Simulation summary

When a Ge dopant on a Sn site in ordered inverse spinel SnZn2O4 (#91) is calculated with r2SCAN, the Bader charge of the Ge atom in charge state 0 is 2.49 e.